WC run on Zr3Ti3Au2 (space group Pmm2, #25), neutral gold monovacancy (V_Au) (site 1 of 2), 32-atom simulation cell finished: density of states within about 0.4 eV of the Fermi energy = 1.202 states/eV per atom
DFT-PBEsol run on Hf4CuAg3Ge8 (space group I-42m, #121) finished: density of states within about 0.4 eV of the Fermi energy = 0.366 states/eV per atom, enthalpy of mixing ΔH_mix from the P4/nmm end members HfCuGe2 and HfAgGe2 = 11.89 meV per atom
DFT-PBEsol run on CoNb3S6 (space group P6322), Cu substituting for Co, 1 in 4 finished: density of states within about 0.4 eV of the Fermi energy = 0.487 states/eV per atom
DFT-PBEsol run on Nb2CrRuN2 (space group P4mm) finished: density of states within about 0.4 eV of the Fermi energy = 0.770 states/eV per atom
HISS run on Pd6Pt2In (space group Immm) finished: density of states within about 0.4 eV of the Fermi energy = 0.624 states/eV per atom, enthalpy of mixing ΔH_mix from the I4/mmm end members Pt8In and Pd8In = -5.268 meV per atom
PBEsol+U run on FePd2Cu (space group P4/mmm, #123) finished: density of states within about 0.4 eV of the Fermi energy = 0.501 states/eV per atom, near-E_F spin polarization = -50.26 %, largest local magnetic moment (spin contribution) = 3.666 μB
GAM run on ZrTi3NbN5 (space group R3m), neutral Nb-on-Zr antisite, 40-atom cell (remark: doubtful: the cells may differ in a second way, such as a distortion that only some of them made, so their differences needn't come from the stated change) finished: density of states within about 0.4 eV of the Fermi energy = 0.428 states/eV per atom
HSE12s run on Ca2YAu3 (space group Cmmm, #65), neutral yttrium on the calcium site (Y_Ca), 24-atom simulation cell finished: density of states within about 0.4 eV of the Fermi energy = 0.522 states/eV per atom